Task: estimate the DFT (r2SCAN) result for WSi (space group P2₁3).
Answer: volume 14.3 Å³ per atom

Task: estimate the r2SCAN, for the best-conducting or the mean polarisation result for Ta₂Se (space group C2/m) (remark: above a zero of ε1 at 1.06 eV that is too damped to count).
Answer: energy of the lowest plasmon for the best-conducting or the mean polarisation 22.12 eV

Q: What does DFT (r2SCAN) give for Rb3Se2S (space group P-62m)?
A: The shear modulus is 8 GPa and the Young's modulus is 20 GPa.

Q: What does r2SCAN+rVV10 give for the (100) surface of Ti2NbZn (space group I4/mmm)?
A: The work function is 4.14 eV.